First-principles data

## fcc Au, at 7.5 GPa
LDA results
density of states within about 0.2 eV of the Fermi level: 0.274 states/eV per atom
mean Fermi velocity: 13.63 10⁵ m/s

## Ba2MnFeO6 (P4/mmm, tetragonal)
r2SCAN+rVV10 results
density of states within about 0.2 eV of the Fermi level: 0.187 states/eV per atom
spin polarisation near the Fermi level: 35.15 %
largest spin moment on one atom: 3.380 μB

## RhCoAl2 (P4/mmm, tetragonal), +0.75% uniaxial strain along [100]
PBEsol results
density of states within about 0.2 eV of the Fermi level: 0.387 states/eV per atom
mean Fermi velocity: 3.708 10⁵ m/s

## PbSiCSn (P3m1, trigonal), on the lattice of GeSiCSn
PBE results
density of states within about 0.2 eV of the Fermi level: 0.318 states/eV per atom
mean Fermi velocity: 4.186 10⁵ m/s